According to PBEsol on HSE06 geometries, a F substitutional on N neighboring a B substitutional on Ga in GaN (charge +1, spin 1/2, about C1 symmetry, nucleus: Ga with 3 N at 1.95 to 1.96 Å, with the most spin) (remark: this charge is never the stable one; the isotropic part lacks core polarization) has an A_iso(⁶⁹Ga) of 1839 MHz and a Ga-69 dipolar hyperfine constant A_dip (A∥ = A_iso + 2A_dip) of 68.1 MHz.
At the HSE06 level, a Zn substitutional on Ga neighboring a Cl substitutional on O in beta-Ga2O3 [C2/m] (charge +1, spin 1/2, on the Ga site with 4 O at a mean 1.84 Å and the O site with 3 Ga at a mean 1.91 Å, about C1 symmetry, nucleus: Ga with 4 O at 1.82 to 1.90 Å, 1.9 Å from the atom with the most spin) (remark: the isotropic part lacks core polarization) shows an A_iso(⁶⁹Ga) of -56.9 MHz and a Ga-69 dipolar hyperfine constant A_dip (A∥ = A_iso + 2A_dip) of -0.87 MHz.